Within HSE06, the (10-10) Hf6GaBi2 surface [P-62m] (13.1 Å thick) (remark: doubtful: it includes the strain energy of another functional's geometry) is found to have a surface energy of 1.5 J/m2.

Within r2SCAN+rVV10, the (10-10) surface of Sn2NiF6 [P-3] (20.3 Å film) (remark: doubtful: it includes the strain energy of another functional's geometry) is found to have a surface energy of 0.1 J/m2.

Within WC, the (010) PBr5 surface [Pbcm] (8.8 Å thick) (remark: doubtful: it includes the strain energy of another functional's geometry) is found to have a surface energy of 0.1 J/m2.

Within PBEsol, the (100) Cs2CuAuI6 surface [I4/mmm] (8.1 Å thick) is found to have a surface energy of 0.1 J/m2.

the (100) KNa2VSe4 surface [I-42m] (3.7 Å thick) was studied in HSE06, where its surface energy equals 0.2 J/m2.

the (100) BaAg2SnS2Se2 surface [C2] (8.2 Å thick) was studied in vdW-DF-C09 (remark: doubtful: it includes the strain energy of another functional's geometry), where its surface energy equals 0.5 J/m2.

Within r2SCAN, the (001) surface of Al5Se8 [F-43m] (5.2 Å film) is found to have a surface energy of 0.1 J/m2.

Within MEAM (force field), the (10-11) Ti7Co6 surface [R-3m] (4.2 Å thick) (remark: doubtful: this method may have relaxed the cell to another structure than the given one) is found to have a surface energy of 2.5 J/m2.

Within HSE06, the (11-20) KPtO6I surface [P312] (5.2 Å thick) is found to have a surface energy of 1.0 J/m2.

the (100) FeCo3 surface [I4/mmm] (7.0 Å thick) was studied in PBEsol, where its surface energy equals 2.9 J/m2.

the (100) UNi2P2 surface [I4/mmm] (5.6 Å thick) was studied in PBEsol+SOC (remark: doubtful), where its surface energy equals 2.1 J/m2.

Within PBEsol, the (110) surface of Ta2NbRu [Fm-3m] (13.5 Å film) is found to have a surface energy of 2.8 J/m2.